First-principles data

| crystal | symmetry | system | expt. | functional | remark | result |
|---|---|---|---|---|---|---|
| NbPb4Rh6Ti | Cmmm | - | - | PET-MAD-S 1.6 (machine-learned potential) | doubtful: it relaxed to a cell whose proportions differ from the given one's by over 8% | E_f -0.23 eV per atom |
| LuVPO | Pmma | +2% biaxial strain in the (100) plane | - | r²SCAN | - | total magnetic moment per atom 0.00 Bohr magnetons per atom |
| Fe2MnPd5Pt2 | P4mm | lattice parameters set to MnFe2Pt2Ni5 values | - | optB88-vdW | - | calculated band gap Eg 0.00 eV |
| lithium niobate-type FeO3Ti | - | - | FeO3Ti (ilmenite, R-3): ordered moment = 4 μB (for Fe) | optB88-vdW | - | N(E) within ~0.2 eV of EF 0.535 states/eV per atom; spin polarisation near the Fermi level -100 %; max. atomic spin moment ms 3.576 μB |
| C5H4N2O3S2 | P-1 | 1.5 GPa | - | HSE12s | - | calculated band gap Eg 2.89 eV |
| Br6GeK2 | I4/m | - | - | GGA-PBEsol | without LO-TO splitting | top zone-centre optical mode 226 cm⁻¹ |
| AlCaF5 | Immm | lattice parameters set to CaCoF5 values | - | GGA-PBEsol | doubtful | hole effective mass mh* harmonically averaged over directions 7.153 m0 |
| Au8Cu2Mn | C2/m | - | - | GGA-PBEsol | - | mean atomic volume 15.8 Å³ per atom |
| BiBrCaSe2 | C2/m | - | - | GGA-PBEsol | - | electron effective mass m* 0.27 m0 |
| PdTe5 | C2/m | -1% biaxial strain parallel to (001) | - | WC | - | calculated band gap Eg 0.00 eV |
| C10H2F4O2Se | P-1 | - | - | DFT-LDA | - | electron effective mass m* 1.11 m0 |
| Cr3Mo3Si2 | R-3 | - | - | optPBE-vdW | - | N(E) within ~0.4 eV of EF 0.634 states/eV per atom |
| Hf3N5Ta2 | C2/m | - | - | r²SCAN | - | E_f -1.61 eV per atom |
| ordered ZrCuSi0.75Ge0.25 | Pm | - | - | HSE | - | N(E) within ~0.4 eV of EF 0.329 states/eV per atom |
| K2CuTlF6 | Fm-3m | - | - | r²SCAN | - | mean atomic volume 16.0 Å³ per atom |
| AlGaSb5Tl3 | Imm2 | +0.8% biaxial strain parallel to (010) | - | OFR2 | - | N(E) within ~0.2 eV of EF 0.063 states/eV per atom |